First-principles data

According to r2SCAN+rVV10, rhombohedral NaErS2 (0001) deposited on cubic GaAs (111)B, coincidence cell 3 has a work of separation of 0.801 J m-2, a d_min (film–substrate) of 2.29 Å and an interface dipole potential of -2.69 eV.
According to r2SCAN+rVV10, orthorhombic La3TaO7 (001) deposited on cubic LaAlO3 (110) has a work of separation of 1.61 J m-2, a d_min (film–substrate) of 2.00 Å and an interface dipole potential of 0.359 eV.
According to r2SCAN+rVV10, antifluorite Mg2Si (110) deposited on cubic BP (110) has a work of separation of 1.66 J m-2, a d_min (film–substrate) of 2.16 Å and an interface dipole potential of -1.31 eV.
At the r2SCAN+rVV10 level, P42/mbc PdSe(001) on F-43m GaP(100) shows a work of separation of 1.29 J m-2, a d_min (film–substrate) of 2.29 Å and an interface dipole potential of 0.409 eV.
According to r2SCAN+rVV10, α-BiTaO4 (010) deposited on orthorhombic AlInN2 (010) [wurtzite (10-10)] has a work of separation of 1.16 J m-2, a d_min (film–substrate) of 2.21 Å and an interface dipole potential of -1.05 eV.
At the r2SCAN+rVV10 level, cubic NaCl (100) deposited on cubic Ge (110), coincidence cell 2 shows a work of separation of 0.226 J m-2, a d_min (film–substrate) of 3.04 Å and an interface dipole potential of -0.342 eV.
According to r2SCAN+rVV10, orthorhombic NaAlF4 (010) deposited on cubic PbSe (110) has a work of separation of 0.319 J m-2, a d_min (film–substrate) of 2.86 Å and an interface dipole potential of -0.854 eV.
At the r2SCAN+rVV10 level, cubic TiRu (110) deposited on monoclinic Bi2Se3O10 (100) (remark: this method failed a lab check: work of separation) shows a work of separation of 4.24 J m-2.
According to r2SCAN+rVV10, orthorhombic Ag2BaSnSe4 (100) deposited on orthorhombic AgCuS (110) has a work of separation of 0.753 J m-2, a d_min (film–substrate) of 2.39 Å and an interface dipole potential of -0.320 eV.
At the r2SCAN+rVV10 level, orthorhombic Na2PtO2 (011) deposited on tetragonal SnO2 (110), coincidence cell 4 shows a work of separation of 0.910 J m-2, a d_min (film–substrate) of 2.18 Å and an interface dipole potential of -3.33 eV.
According to r2SCAN+rVV10, L-Mg2NF (101) deposited on cubic ZrOS (110), coincidence cell 2 has a work of separation of 1.23 J m-2, a d_min (film–substrate) of 2.04 Å and an interface dipole potential of -1.72 eV.
At the r2SCAN+rVV10 level, cubic TiN (100) deposited on tetragonal MgSiAs2 (101), coincidence cell 2 (remark: this method failed a lab check: work of separation) shows a work of separation of 0.899 J m-2.
According to r2SCAN+rVV10, orthorhombic YSi (111) deposited on orthorhombic Pt2Ge3 (100) has a work of separation of 2.55 J m-2, a d_min (film–substrate) of 2.35 Å and a contact potential difference of -0.949 eV.
At the r2SCAN+rVV10 level, AlB2-type YbSi2 (11-20) deposited on hexagonal Ta2AlC (0001) shows a work of separation of 3.58 J m-2, a d_min (film–substrate) of 2.51 Å and a contact potential difference of -1.16 eV.
At the r2SCAN+rVV10 level, WC-type MoP (10-10) deposited on tetragonal MoO2 (001), coincidence cell 4 shows a work of separation of 1.88 J m-2, a d_min (film–substrate) of 1.62 Å and a contact potential difference of 1.01 eV.
At the r2SCAN+rVV10 level, cubic PbS (100) deposited on orthorhombic RuSb2 (101) shows a work of separation of 0.864 J m-2, a d_min (film–substrate) of 2.46 Å and an interface dipole potential of -0.791 eV.